{"compound": "Pt₄AgTe₈", "space_group": "I4̄m2", "system": "selenium dopant on a tellurium site (4-fold site), 1 in 16", "method": "DFT (LDA)", "remark": "doubtful: it includes the strain energy of another functional's geometry", "substitution energy E_sub [eV]": 0.0}
{"compound": "Y₅Si₃", "space_group": "P6₃/mcm", "system": "aluminum dopant on a silicon site, 1 in 12", "method": "hybrid DFT (HSE06)", "substitution energy E_sub [eV]": 1.2}
{"compound": "tetragonal Mg₂TiO₄", "system": "platinum dopant on a magnesium site (6-fold site), 1 in 8", "method": "hybrid DFT (HSE06)", "substitution energy E_sub [eV]": 6.7}
{"compound": "AlB₄P₃As₂", "space_group": "R3m", "system": "oxygen dopant on a phosphorus site (site 1 of 3), 1 in 12", "method": "hybrid DFT (HSE06)", "remark": "doubtful: it includes the strain energy of another functional's geometry", "substitution energy E_sub [eV]": 0.1}
{"compound": "ZrTaSe4", "space_group": "P-3m1", "system": "Br substituting for Se (next to 3 Ta), 1 in 16", "method": "r²SCAN+D3(BJ)", "substitution energy E_sub [eV]": -0.6}
{"compound": "Ti₂Ag", "space_group": "I4/mmm", "system": "antimony dopant on a titanium site, 1 in 18", "method": "MACE-MPA-0 (machine-learned potential)", "substitution energy E_sub [eV]": -0.3}
{"compound": "LaRuSbO₆", "space_group": "P312", "system": "bismuth dopant on a ruthenium site, 1 in 6", "method": "r²SCAN+rVV10", "substitution energy E_sub [eV]": 0.5}
{"compound": "Cr₂₃C₆", "space_group": "Fm3̄m", "system": "rhenium dopant on a chromium site (12-fold site), 1 in 23", "method": "hybrid DFT (HSE06)", "substitution energy E_sub [eV]": -0.4}
{"compound": "Ba2YPdO6", "space_group": "Fm-3m", "system": "La substituting for Y, 1 in 4", "method": "MACE-MPA-0 (machine-learned potential)", "substitution energy E_sub [eV]": 0.3}
{"compound": "Pb6SSe3Te2", "space_group": "Pmm2", "system": "Bi substituting for Pb (site 1 of 6), 1 in 24", "method": "r²SCAN+SOC", "remark": "doubtful: it includes the strain energy of another functional's geometry", "substitution energy E_sub [eV]": 0.5}
{"compound": "IrP₂", "space_group": "P2₁/c", "system": "iron dopant on an iridium site, 1 in 12", "method": "DFT (PBEsol)", "substitution energy E_sub [eV]": 1.0}
{"compound": "D03 Fe₃Al", "system": "mercury dopant on an aluminum site, 1 in 8", "method": "DFT (PBEsol)", "substitution energy E_sub [eV]": 2.5}
{"compound": "Hg₃Se₂Te", "space_group": "Pmm2", "system": "aluminum dopant on a mercury site (site 4 of 4), 1 in 12", "method": "AM05", "remark": "doubtful: it includes the strain energy of another functional's geometry", "substitution energy E_sub [eV]": -0.7}
{"compound": "Cs₂HfBrI₅", "space_group": "I4mm", "system": "strontium dopant on a cesium site, 1 in 8", "method": "MACE-MPA-0 (machine-learned potential)", "substitution energy E_sub [eV]": 0.0}
{"compound": "LaCoC₂", "space_group": "Cc", "system": "nickel dopant on a cobalt site, 1 in 8", "method": "hybrid DFT (HSE06)", "substitution energy E_sub [eV]": -0.5}
{"compound": "4Hb-TaSe₂", "system": "chlorine dopant on a selenium site (site 1 of 2), 1 in 24", "method": "r²SCAN+D3(BJ)", "substitution energy E_sub [eV]": -0.7}